Calculated properties

## a-In–Ga–Zn–O with cation ratio In:Ga:Zn = 3:1:2, Ga atom (bonded to 4 O; 3.51 Å from the defect) at an O vacancy (charge +2; the missing O was bonded to 4 In; nearest metals In at 2.3 Å, In at 2.4 Å, In at 2.5 Å, In at 2.6 Å and Ga at 3.5 Å)
r²SCAN results
remark: such values missed their lab check; a learned potential made the glass; the sign means little, as η is near 1
⁷¹Ga NMR quadrupolar coupling parameter C_Q: 15.2 MHz
asymmetry ηQ of the quadrupole coupling tensor: 0.99

## a-In–Ga–Zn–O with cation ratio In:Ga:Zn = 1:3:6, Zn atom (neighbours O at 2.01, 2.01 and 2.02 Å; H at 1.75 Å; nearest metal Ga at 2.86 Å; 1.75 Å from the defect) at an O vacancy holding two H (charge 0; as two H on metals; the missing O was bonded to 1 Ga and 3 Zn; nearest metals Ga at 1.6 Å, Zn at 2.1 Å, Zn at 2.2 Å, Zn at 2.7 Å and Zn at 3.4 Å)
r²SCAN results
remark: not checked against measurements; a learned potential made the glass; with the core hole its sign may differ
initial-state ΔBE(Zn 1s) vs. the Zn mean in the defect-free film: 0.89 eV
initial-state zinc 1s core-electron binding energy minus that of the same atom without the defect: 0.66 eV

## orthorhombic Al6 Re1 in Cmcm, orthorhombic, interstitial N paired with an Al monovacancy (N_i–V_Al), vacancy on the 8g Al site, in a hole beside the vacant site
r²SCAN results
relaxation volume V_rel calculated with a supercell of 224 lattice sites: 9.8 Å3
shortest defect–Al distance: 1.80 Å
N–vacancy-centre distance: 3.09 Å

## glassy Ga2O3, Ga atom (bonded to 6 O; 4.00 Å from the defect) at an O vacancy holding one H (charge -1; as H on metal; the missing O was bonded to 3 Ga; nearest metals Ga at 1.7 Å, Ga at 1.7 Å, Ga at 2.0 Å, Ga at 3.3 Å and Ga at 3.3 Å)
LAK on r²SCAN geometries results
remark: such values missed their lab check; a learned potential made the glass; metals trap two of the electrons
⁷¹Ga NMR quadrupolar coupling parameter C_Q: 20.1 MHz

## InGaZnO4 with an amorphous structure, reaction Zn-O + HCl → Zn-Cl + H-O of one molecule with one Zn-O bond, at one 1.98 Å bond picked as typical, with the attacked Zn bonded to 4 O, and the leaving O to 3 Zn and 1 In at angles of 86°, 109° and 114° to the bond
r²SCAN+rVV10 results
remark: this method missed its lab check on reaction energies; a learned potential made the glass; other bonds change too; the search is unsure in glasses with a metal; the molecule falls apart with no barrier; the attacked bond doesn't fully break; includes a lasting rearrangement of the glass
Gibbs free energy of reaction at 25 °C with each gas at 1 bar: 1.27 eV
Gibbs free energy of reaction at 400 °C with each gas at 1 bar: 1.87 eV
Gibbs free energy of reaction at 900 °C with each gas at 1 bar: 2.66 eV

## Al(C2H5)3* → Al(C2H5)2* + C2H5* on the (110) face of RhAl, Al/Rh-terminated, with 9.9 F nm⁻² preadsorbed, 1.01 nm² cell
r²SCAN+rVV10//rev-vdW-DF2 results
remark: the same calculation in rev-vdW-DF2 missed its lab check on clean surfaces' barriers; the surface itself rearranges; the layer rearranges into a lower form than its reference; it may split as it lands; the layer has a lower arrangement that the search missed; counts from the reactant's rearranged layer; the top may be too high, as its layer is in a higher form than the reactant's; the search may have missed a lower arrangement of the layer; may include a further rebuilding of the surface
activation energy from the adsorbed reactant: 0.15 eV

## one Br atom on free-standing monolayer h-BN with a four-atom hole (one B and its three neighbours)
transition-state theory on HSE06-D3(BJ) on r²SCAN+rVV10 geometries results
remark: not checked against measurements; bonds of the sheet break open; rough, by a factor of ten or more; no tunnelling
log10 of the rate constant in s⁻¹ for crossing the barrier through the sheet from the landing site at 25 °C: -11.1
log10 of the rate constant in s⁻¹ for crossing the barrier through the sheet from the landing site at 400 °C: 1.6

## fluorinated (10-10)-oriented wurtzite ZnO, fluorine areal density 11.9×10¹⁴ cm⁻², ligand transfer F* + CF3COOH → CF3COO* + HF, which hands CF3COO to a top Zn atom (originally bonded to 4 F and 1 O), 1.34 nm² cell
ωB97M-V//r²SCAN+rVV10 results
remark: r2SCAN+rVV10 missed its lab check on barriers; a lower path may exist; the barrier may be largely the molecule's release from another site; the saddle may be that of another motion; the surface is metastable, as it has a lower form
barrier height measured from the adsorbed state: 0.70 eV
ETS relative to the separated reactants: -0.29 eV
transition-state energy relative to the adsorbed products: 0.26 eV

## Q³ α-cristobalite SiO2(101) surface (4.9 SiOH nm⁻²), band of the skeletal bend at N bonded to two C and Mo (mixed with the Mo-N stretch of N bonded to two C and Mo; one mode per cell) at the reacting site after the step O-H* + Mo(NtBu)2(NMe2)2 → O-Mo(NtBu)2(NMe2)* + HNMe2, 1.6 nm² cell
rev-vdW-DF2 results
remark: not checked against measurements; the product may have lower forms
absolute IR intensity A per cell (E-field perpendicular to the surface): 0.1 km/mol

## a-In–Ga–Zn–O with cation ratio In:Ga:Zn = 2:3:1, In atom (bonded to 6 O; 3.67 Å from the defect) at an O vacancy holding two H (charge 0; as two H on metals; the missing O was bonded to 1 In and 2 Ga; nearest metals In at 1.9 Å, Ga at 2.0 Å, Ga at 2.5 Å, Ga at 3.2 Å and Ga at 3.6 Å)
HSE06 on r²SCAN geometries results
remark: such values missed their lab check, which had only other elements; a learned potential made the glass; includes a lasting rearrangement of the glass
¹¹⁵In NMR quadrupolar coupling parameter C_Q: 203 MHz

## initially bare Si0.5Ge0.5(100), with buckled dimers (p(2×2)), after adsorbing 4.9 H per nm², 1.23 nm² cell
HSE06//r²SCAN+rVV10 results
remark: one random arrangement of the alloy; r2SCAN+rVV10 missed its lab check on level shifts
shift of the vacuum level from the unmodified surface, relative to the potential deep in the slab: -0.19 eV

## AlH(CH3) adsorbed on the CO-precovered (6.6 nm⁻²), Al/Co-terminated CoAl(110) surface, 0.91 nm² cell
rev-vdW-DF2 results
nearest surface Co distance from adsorbate Al: 2.32 Å
shortest bond from adsorbate Al to surface Al: 2.81 Å
nearest surface Co distance from adsorbate H: 1.55 Å
r(Al–C) within the adsorbate: 1.95 Å
r(C–H) within the adsorbate: 1.10 Å
r(Al–H) within the adsorbate: 1.86 Å